Calculated properties

Task: estimate the r²SCAN result for K₃Na₂Sr₃Nb₄Mo₄O₂₄ (space group C2).
Answer: volumetric mass density 5.21 g/cm³, decomposition energy (negative if stable) 15 meV per atom, E_coh 5.82 eV/atom and electronic DOS g(EF) 0.17 per eV per atom

Task: estimate the r2SCAN+U result for CuMn(CO₃)₂ (space group P2₁/c).
Answer: volumetric mass density 4.01 g/cm³ and decomposition energy (negative if stable) 2 meV per atom